When BiFeO3 (perovskite) is measured, the saturation moment per atom is 0.01 μB (in a saturating field, 5 K, weak ferromagnetism of canted antiferromagnet, epitaxial film, SQUID magnetometry). According to rev-vdW-DF2, tetragonal BiFeO3 (space group P4mm, #99) (-1.2% uniaxial strain along [110]) has a net magnetization of 0.0 Bohr magnetons per atom.
According to BEEF-vdW, Ti2VIr2CoAl2 (space group P-4m2) (P-4m2 order with 100% unlike pairs) has a net magnetization of 0.5 Bohr magnetons per atom.
Experiment gives Fe3O4 (Fd-3m) a saturation moment per atom of 0.586 μB (approximate). At the optPBE-vdW level, h-Fe3O4 (space group Cmcm, #63) (remark: not the ground state) shows a net magnetization of 1.6 Bohr magnetons per atom.
At the DFT-HSE06 level, hexagonal C3CrTiW (space group P-6m2, #187) (P-6m2 order with 0% unlike pairs) shows a net magnetization of 0.0 Bohr magnetons per atom.
According to DFT-r2SCAN, tetragonal Eu4MgSr (space group P4/mmm, #123) has a net magnetization of 5.2 Bohr magnetons per atom.
At the PBEsol+U level, orthorhombic Cu2HfMnS4 (space group Fmm2, #42) shows a net magnetization of 0.0 Bohr magnetons per atom.
According to optB88-vdW, Fe2TeSe6 (space group P42/mnm) has a net magnetization of 0.5 Bohr magnetons per atom.
At the AM05 level, B2 MnRh (spins parallel) shows a net magnetization of 2.0 Bohr magnetons per atom.